DFT results

Compound; Case; Method; Remark; Result
free-standing (011) slab of polar orthorhombic (Pca21) HfO2 with 8 cation layers; polar axis along c, 1 HF adsorbed on each surface per 37 Å² cell; r2SCAN+rVV10; "not checked against measurements; it may have no barrier to the lower form; only metastable"; "mean cation Bader charge in cation layer 1 (counted from the polarization's positive face) 2.62 e; mean cation Bader charge in cation layer 2 (counted from the polarization's positive face) 2.66 e; mean cation Bader charge in cation layer 3 (counted from the polarization's positive face) 2.65 e; mean cation Bader charge in cation layer 4 (counted from the polarization's positive face) 2.66 e; mean cation Bader charge in cation layer 5 (counted from the polarization's positive face) 2.66 e; mean cation Bader charge in cation layer 6 (counted from the polarization's positive face) 2.66 e"
freestanding AlN thin film with (11-20) orientation and 10 cation layers derived from the wurtzite structure (P63mc); H2O coverage of 4 per 27 Å² on each side; r2SCAN+rVV10; not checked against measurements; "mean cation Bader charge in cation layer 1 (counted from the surface, mean of both faces) 2.46 e; mean cation Bader charge in cation layer 2 (counted from the surface, mean of both faces) 2.42 e; mean cation Bader charge in cation layer 3 (counted from the surface, mean of both faces) 2.42 e; mean cation Bader charge in cation layer 4 (counted from the surface, mean of both faces) 2.42 e; mean cation Bader charge in cation layer 5 (counted from the surface, mean of both faces) 2.42 e"
a free-standing (010) film of 6 cation layers cut from monoclinic (P21/c) ZrO2; with 1 NH3 taken up on each face per 27 Å² cell; r2SCAN+rVV10; not checked against measurements; "mean cation Bader charge in cation layer 1 (counted from the surface, mean of both faces) 2.62 e; mean cation Bader charge in cation layer 2 (counted from the surface, mean of both faces) 2.67 e; mean cation Bader charge in cation layer 3 (counted from the surface, mean of both faces) 2.67 e"
isolated slab of 6 cation layers cleaved from bulk α-Al2O3 (corundum, R-3c) along the (11-20) plane; planes indexed in a 4.8 Å × 4.8 Å × 13.0 Å cell, no surface passivation, after in-plane cell relaxation, using pre-relaxation areas; r2SCAN+rVV10; not checked against measurements; "mean cation Bader charge in cation layer 1 (counted from the surface, mean of both faces) 2.50 e; mean cation Bader charge in cation layer 2 (counted from the surface, mean of both faces) 2.52 e; mean cation Bader charge in cation layer 3 (counted from the surface, mean of both faces) 2.52 e"
a free-standing (-101) film of 8 cation layers cut from monoclinic (P21/c) Hf0.5Zr0.5O2; Hf and Zr in alternate planes, with 2 H2O taken up on each face per 35 Å² cell; r2SCAN+rVV10; not checked against measurements; "mean cation Bader charge in cation layer 1 (counted from the surface, mean of both faces) 2.66 e; mean cation Bader charge in cation layer 2 (counted from the surface, mean of both faces) 2.66 e; mean cation Bader charge in cation layer 3 (counted from the surface, mean of both faces) 2.66 e; mean cation Bader charge in cation layer 4 (counted from the surface, mean of both faces) 2.66 e"
free-standing rutile (P42/mnm) SnO2(100) slab with 6 cation layers; +2% in-plane biaxial strain, unpassivated; r2SCAN+rVV10; not checked against measurements; "mean cation Bader charge in cation layer 1 (counted from the surface, mean of both faces) 2.44 e; mean cation Bader charge in cation layer 2 (counted from the surface, mean of both faces) 2.58 e; mean cation Bader charge in cation layer 3 (counted from the surface, mean of both faces) 2.59 e"
unsupported slab model of β-Ga2O3(001) built from 6 cation layers of the C2/m crystal; indexed on a 12.2 × 3.0 × 5.8 Å cell, 2×1 cell, with 1 × (3 O replaced by 2 N) on each face per 37 Å² cell; r2SCAN+rVV10; not checked against measurements; "mean cation Bader charge in cation layer 1 (counted from the surface, mean of both faces) 1.76 e; mean cation Bader charge in cation layer 2 (counted from the surface, mean of both faces) 1.92 e; mean cation Bader charge in cation layer 3 (counted from the surface, mean of both faces) 1.95 e"
free-standing rutile (P42/mnm) TiO2(101) slab with 3 cation layers; nothing adsorbed on either face; r2SCAN+rVV10; not checked against measurements; "mean cation Bader charge in cation layer 1 (counted from the surface, mean of both faces) 2.29 e; mean cation Bader charge in cation layer 2 (counted from the surface, mean of both faces) 2.36 e"
a free-standing (0001) film of 4 cation layers cut from hexagonal (P-3m1) La2O3; indexed on a 3.9 × 3.9 × 6.1 Å cell, in-plane lattice relaxed, with areas as cut, bare; r2SCAN+rVV10; not checked against measurements; "mean cation Bader charge in cation layer 1 (counted from the surface, mean of both faces) 2.07 e; mean cation Bader charge in cation layer 2 (counted from the surface, mean of both faces) 2.07 e"
freestanding GaN thin film with (0001) orientation and 6 cation layers derived from the wurtzite structure (P63mc); 2×2 lateral supercell (A = 35 Å²), Cl⁻ anions added on the positive polar face and H⁺ cations on the negative one, 3 per face; r2SCAN+rVV10; not checked against measurements; "mean cation Bader charge in cation layer 1 (counted from the polarization's positive face) 1.63 e; mean cation Bader charge in cation layer 2 (counted from the polarization's positive face) 1.62 e; mean cation Bader charge in cation layer 3 (counted from the polarization's positive face) 1.62 e; mean cation Bader charge in cation layer 4 (counted from the polarization's positive face) 1.62 e; mean cation Bader charge in cation layer 5 (counted from the polarization's positive face) 1.62 e; mean cation Bader charge in cation layer 6 (counted from the polarization's positive face) 1.63 e"
free-standing rutile (P42/mnm) GeO2(101) slab with 6 cation layers; nothing adsorbed on either face; r2SCAN+rVV10; not checked against measurements; "mean cation Bader charge in cation layer 1 (counted from the surface, mean of both faces) 2.45 e; mean cation Bader charge in cation layer 2 (counted from the surface, mean of both faces) 2.59 e; mean cation Bader charge in cation layer 3 (counted from the surface, mean of both faces) 2.59 e"
free-standing (111)-cut slab of CaF₂-type CeO2 (Fm-3m) containing 3 cation planes; nothing adsorbed on either face; r2SCAN+rVV10; not checked against measurements; "mean cation Bader charge in cation layer 1 (counted from the surface, mean of both faces) 2.37 e; mean cation Bader charge in cation layer 2 (counted from the surface, mean of both faces) 2.39 e"